DFT results

r2SCAN+rVV10 gives HfTiBi4 [No. 97] a 400–700 nm absorption cross section per volume of a sphere in water in the small-particle limit of 9.0 μm²/μm³ and a 700–1350 nm absorption cross section per volume of a sphere in water in the small-particle limit of 3.3 μm²/μm³.
r2SCAN+rVV10 predicts that Ti3TaS8 [No. 166] has a 400–700 nm absorption cross section per volume of a sphere in water in the small-particle limit of 18 μm²/μm³ and a 700–1350 nm absorption cross section per volume of a sphere in water in the small-particle limit of 4.1 μm²/μm³.
r2SCAN predicts that CaSc2In9 [No. 123] has a 400–700 nm absorption cross section per volume of a sphere in water in the small-particle limit of 13 μm²/μm³ and a 700–1350 nm absorption cross section per volume of a sphere in water in the small-particle limit of 2.8 μm²/μm³.
r2SCAN predicts that Fe3Al13 [No. 161] has a 400–700 nm absorption cross section per volume of a sphere in water in the small-particle limit of 8.3 μm²/μm³ and a 700–1350 nm absorption cross section per volume of a sphere in water in the small-particle limit of 3.2 μm²/μm³.
r2SCAN gives Ir2CuSn4 [R-3m] a 400–700 nm absorption cross section per volume of a sphere in water in the small-particle limit of 16 μm²/μm³ and a 700–1350 nm absorption cross section per volume of a sphere in water in the small-particle limit of 6.0 μm²/μm³.
r2SCAN predicts that SrMg2Au4Zn [No. 166] has a 400–700 nm absorption cross section per volume of a sphere in water in the small-particle limit of 14 μm²/μm³ and a 700–1350 nm absorption cross section per volume of a sphere in water in the small-particle limit of 3.4 μm²/μm³.
r2SCAN gives MgPd6Sb2 [No. 12] a 400–700 nm absorption cross section per volume of a sphere in water in the small-particle limit of 23 μm²/μm³ and a 700–1350 nm absorption cross section per volume of a sphere in water in the small-particle limit of 5.5 μm²/μm³.
r2SCAN predicts that UNbB4 [No. 191] has a 400–700 nm absorption cross section per volume of a sphere in water in the small-particle limit of 11 μm²/μm³ and a 700–1350 nm absorption cross section per volume of a sphere in water in the small-particle limit of 4.0 μm²/μm³.
r2SCAN gives YRh2GeSi [No. 107] a 400–700 nm absorption cross section per volume of a sphere in water in the small-particle limit of 20 μm²/μm³ and a 700–1350 nm absorption cross section per volume of a sphere in water in the small-particle limit of 5.2 μm²/μm³.
r2SCAN gives Ba2Pd5Cu5 [No. 47] a 400–700 nm absorption cross section per volume of a sphere in water in the small-particle limit of 18 μm²/μm³ and a 700–1350 nm absorption cross section per volume of a sphere in water in the small-particle limit of 6.3 μm²/μm³.
r2SCAN predicts that Y2InSi2 [No. 127] has a 400–700 nm absorption cross section per volume of a sphere in water in the small-particle limit of 12 μm²/μm³ and a 700–1350 nm absorption cross section per volume of a sphere in water in the small-particle limit of 5.0 μm²/μm³.
r2SCAN predicts that VAu3 [No. 123] has a 400–700 nm absorption cross section per volume of a sphere in water in the small-particle limit of 15 μm²/μm³ and a 700–1350 nm absorption cross section per volume of a sphere in water in the small-particle limit of 4.6 μm²/μm³.